ZrHf4Co (P4/mmm), +1.2% uniaxial strain along [001]; PBEsol; average volume per atom: 19.5 Å^3/atom
intermetallic Ti<sub>6</sub>RuPd (Pm-3, No. 200); MACE-MPA-0 (machine-learned potential); average volume per atom: 15.7 Å^3/atom
LaAl<sub>2</sub>Si<sub>2</sub> (lanthanum aluminum silicide) (P-3m1, No. 164); optB88-vdW; average volume per atom: 21.9 Å^3/atom
ZrW<sub>2</sub>S<sub>8</sub> (zirconium tungsten sulfide) (P-3m1, No. 164); rev-vdW-DF2; average volume per atom: 25.3 Å^3/atom
BaHfP<sub>2</sub> (barium hafnium phosphide) (R-3m, No. 166); PBEsol; average volume per atom: 23.5 Å^3/atom
CoNi<sub>5</sub>O<sub>8</sub> (cobalt nickel oxide) (F-43m, No. 216), -1% equibiaxial strain in (111); CHGNet 0.3.0 (machine-learned potential); average volume per atom: 10.1 Å^3/atom
intermetallic RhPt<sub>5</sub> (P4/mmm, No. 123); PBEsol; average volume per atom: 14.8 Å^3/atom
BaScTe<sub>2</sub>F (P4/mmm, No. 123); PBEsol; average volume per atom: 27.4 Å^3/atom
intermetallic ZrCo<sub>5</sub> (F-43m, No. 216); HISS; average volume per atom: 14.0 Å^3/atom
intermetallic MnNi<sub>5</sub> (P-62m, No. 189); r2SCAN; average volume per atom: 11.0 Å^3/atom
Ag<sub>3</sub>Be<sub>2</sub>F<sub>7</sub> (silver beryllium fluoride) (I4/mmm, No. 139), at 16 GPa; MACE-MPA-0 (machine-learned potential); average volume per atom: 9.7 Å^3/atom
intermetallic SrCa<sub>6</sub> (R-3, No. 148); HSEsol; average volume per atom: 44.7 Å^3/atom
MgZn5S4Se2 (P3m1), at 2 GPa; r2SCAN; average volume per atom: 20.5 Å^3/atom
BeCd<sub>2</sub>HgS<sub>4</sub> (beryllium cadmium mercury sulfide) (I-42m, No. 121); PBEsol; average volume per atom: 21.7 Å^3/atom
Hf2ZrVN4 (Pmmm); HSE06; average volume per atom: 11.2 Å^3/atom
Ba<sub>2</sub>CoOsO<sub>6</sub> (barium cobalt osmium oxide) (Fm-3m, No. 225); PBEsol (remark: not the ground state); average volume per atom: 12.6 Å^3/atom